We ran MACE-MPA-0 (machine-learned potential) on a neutral Si vacancy (8-fold site) in Zr5Si4 [P63/mcm] (36-atom cell, Si-rich) and found that its formation energy is 0.93 eV. We ran LDA on a neutral Br vacancy in SnClBr [Pnma] (24-atom cell, from the pure elements) (remark: doubtful: it includes the strain energy of another functional's geometry) and found that its formation energy is 3.68 eV. We ran MACE-MPA-0 (machine-learned potential) on a neutral lanthanum vacancy defect in LaZnAl2Si [I4mm, #107] (25-atom cell, from the pure elements) and found that its formation energy is 3.09 eV. We ran HSE06 on a neutral aluminum vacancy defect in Rh3Zn2Al [Cmmm, #65] (36-atom cell, from the pure elements) (remark: doubtful: it includes the strain energy of another functional's geometry) and found that its formation energy is 5.32 eV. When a neutral phosphorus antisite on the ruthenium site (11-fold site) in YRu6P4 [P-6m2, #187] (33-atom cell, from the pure elements) is calculated with LAK (remark: doubtful: it includes the strain energy of another functional's geometry), the formation energy is 1.98 eV. We ran r2SCAN+D3(BJ) on a neutral Cr vacancy in CrI3 [P-31m] (24-atom cell, Cr-rich) and found that its formation energy is 4.37 eV. We ran PET-MAD-S 1.6 (machine-learned potential) on a neutral Ti vacancy in a sheet of Ti2CF2 (45-atom cell, from the pure elements) and found that its formation energy is 3.38 eV. When a neutral Pt-on-La antisite (next to 2 Pt and 2 Ru) in La8Ru3Pt2 [P-1] (26-atom cell, from the pure elements) is calculated with r2SCAN+SOC (remark: doubtful: it includes the strain energy of another functional's geometry), the formation energy is 0.71 eV. When a neutral aluminum vacancy defect (8-fold site) in Ca2ScPt4Al3 [P-4m2, #115] (30-atom cell, from the pure elements) is calculated with PET-OMAD-S (machine-learned potential), the formation energy is 2.21 eV. When a neutral aluminum antisite on the hafnium site (next to 4 Al and 8 Hf) in Hf6InAl [P4/mmm, #123] (32-atom cell, from the pure elements) is calculated with PBEsol, the formation energy is -0.14 eV. When a neutral gallium antisite on the magnesium site (12-fold site) in Mg4CuGa [C2/c, #15] (24-atom cell, from the pure elements) is calculated with MACE-MPA-0 (machine-learned potential), the formation energy is -0.15 eV. We ran WC on a neutral barium self-interstitial in Ba2Ga3Al [Fmmm, #69] (24-atom cell, from the pure elements) (remark: doubtful: it includes the strain energy of another functional's geometry) and found that its formation energy is 1.10 eV.